First-principles data

amorphous InGaZnO4, Ga atom (bonded to 5 O; 3.53 Å from the defect) at an O vacancy holding one H (charge +1; as H on metal; the missing O was bonded to 2 In, 1 Ga and 1 Zn; nearest metals Ga at 2.0 Å, In at 2.3 Å, Zn at 2.3 Å, In at 2.4 Å and Zn at 3.3 Å) | LAK on r²SCAN geometries (remark: such values missed their lab check; a learned potential made the glass) | ⁷¹Ga quadrupole coupling C_Q (eQV_zz/h) -19.4 MHz